compound & system & functional & remark & result \\
\hline
rock-salt CaO with 4 Ba for Ca in 16 formula units & one quasi-random cell, stress-free, space group P1 & DD-PBE0 on r²SCAN+rVV10 geometries & not checked against measurements & computed E$_{g}$ 4.98 eV \\
diamond-cubic Ge & substitutional copper impurity, at the measured lattice, charge -2, spin 1/2, about Cs symmetry, nucleus: Ge with 4 Ge at 2.45 to 2.46 Å, 2.46 Å from the atom with the most spin, mean of 2 alike & r²SCAN on HSE06 geometries & probably depends on the cell's size; sensitive to the k-mesh & Voronoi atomic spin population ρ 0.027 electrons \\
the reaction H2* → 2 H* on Si-terminated tetragonal WSi2(112) precovered with 8.0 Cl per nm² & 1.24 nm² cell & optB88-vdW//rev-vdW-DF2 & the same calculation in rev-vdW-DF2 missed its lab check on clean surfaces' barriers; the layer has a lower arrangement that the search missed; the surface itself rearranges; may include a further rebuilding of the surface; the saddle is mainly another motion than the bond's breaking & apparent activation barrier, referenced to the gas-phase reactant 0.68 eV \\
one argon atom introduced into the amorphous W$_{2}$N structure & in one cell, at the most stable site, with nearby atoms N 2.64, N 2.66, N 2.69, W 2.75, W 2.83, N 2.85, N 2.88, N 2.89, W 2.90, W 3.01, W 3.30, W 3.32, W 3.43, W 3.50 Å away & r2SCAN & a most stable site has a host atom moved to another place, and a lower one may have been missed; a learned potential made the glass & ν$_{min}$ of the three Ar modes (host fixed) 160 cm⁻¹; vibrational wavenumber of Ar in the frozen host (intermediate of three modes) 212 cm⁻¹; frequency of the highest of three localized Ar vibrations with the host held fixed 290 cm⁻¹ \\
dissociation of adsorbed AlHF into AlH* and F* on Al-terminated Ni$_{2}$Al$_{3}$(10-11) & - & RPBE//rev-vdW-DF2 & - & E$_{a}$ from the adsorbed reactant 0.39 eV \\
decomposition of adsorbed Si$_{3}$H$_{8}$ to adsorbed SiH$_{3}$SiHSiH$_{3}$ and adsorbed H on silicon-terminated C54 TiSi$_{2}$(111) with 15.4 preadsorbed fluorine atoms per square nanometer & A = 1.36 nm² & r²SCAN+rVV10//rev-vdW-DF2 & the same calculation in rev-vdW-DF2 missed its lab check on clean surfaces' barriers; the layer has a lower arrangement that the search missed; the surface itself rearranges; counts from the reactant's rearranged layer; the top may be too high, as its layer is in a higher form than the reactant's; may include a further rebuilding of the surface & apparent activation barrier, referenced to the gas-phase reactant 2.28 eV \\
amorphous 1:4:1 indium-gallium-zinc oxide & Zn atom (bonded to 4 O; 2.87 Å from the defect) at interstitial H (charge -1; as H on metal; nearest metals Zn at 1.8 Å, In at 1.9 Å, Ga at 2.9 Å, Zn at 2.9 Å and In at 3.1 Å) & r2SCAN & not checked against measurements; a learned potential made the glass; usually not the lowest form at this charge; without the cell's charged background, about 0.2 eV higher per unit of positive charge; with the core hole its sign may differ & initial-state ΔBE(Zn 1s) vs. the Zn mean in the defect-free film -0.08 eV; defect-induced initial-state shift in the Zn 1s binding energy of the same atom -0.13 eV \\
clean (0001) face of Al$_{2}$O$_{3}$ in the alpha phase & W atom (in Cl5W; bonded to 5 Cl, and to O of the surface) of reacted WCl6 (split into Cl5OW (with O from the slab, on Al) and Cl (on Al)), at a coverage of 0.73/nm² & r²SCAN+rVV10 & other products may be lower & minimum W–Cl bond length 2.23 Å; longest W–Cl bond length 2.87 Å; adsorbate–substrate bond distance d(W–O) 1.67 Å; height above the topmost non-hydrogen atom of the adsorbate-free surface 3.8 Å \\
interstitial H in amorphous In-Sn oxide (In:Sn = 5:1) & mean over sites, Fermi level at the conduction band minimum, against ½H2 & r2SCAN & a learned potential made the glass; not checked against measurements & E$_{form}$, charge state +1 -1.44 eV; formation energy E$_{f}$ of the -1 charge state (-1 state restricted to the hydride) 1.79 eV \\
diffusion of the interstitial N along the Σ3 (112)[1-10] symmetric tilt grain boundary in CsCl-type IrAl & - & RPBE & not checked against measurements & migration barrier in the easiest direction minus the bulk's, plus the segregation energy -0.85 eV \\
substitutional Pd impurity at a lattice site 3.0 Å beneath the (10-10) surface of Ru & - & rev-vdW-DF2 & this method missed its lab check on pure metals & ΔE$_{sub}$ (Pd from Pd(s), Ru to Ru(s)) 0.60 eV; segregation energy relative to the equivalent site 4.6 Å below the surface (negative if this site is favored) 0.16 eV \\
H-covered GaN(000-1) & reaction AlCH3(g) + H* → AlH(CH3)* (insertion in a surface bond) at a surface N atom, H on three top atoms in four, 1.05 nm² cell & r²SCAN+rVV10 & - & q$_{B}$(reacting N, TS) -1.53 e; q$_{B}$(reacting H, TS) -0.31 e; q$_{B}$(reacting Al, TS) 1.75 e \\